Q: What does hybrid DFT (HSE06) give for oxygen vacancy with incorporated sulfur near the interface between amorphous HfO₂ and the amorphous In₃GaZn₂O₈ beneath it (at a depth of 0.1 Å in amorphous HfO₂ from interface 1) (remark: one site in one model; a metastable level; the glass itself may hold the carrier; includes a wider rearrangement of the stack; this method missed its lab check)?
A: The E(+4/+3) − E_V, with E_V of amorphous In₃GaZn₂O₈ is 1.80 eV.

Q: What does HISS give for oxygen vacancy with incorporated nitrogen near the interface between amorphous Al₂O₃ and the amorphous In₃GaZn₂O₈ beneath it (at a depth of 6.7 Å in amorphous In₃GaZn₂O₈ from interface 2) (remark: one site in one model; a metastable level in HSE06; includes a wider rearrangement of the stack; the same calculation in HSE06 missed its lab check)?
A: The E(+3/+2) − E_V, with E_V of amorphous In₃GaZn₂O₈ is 1.88 eV.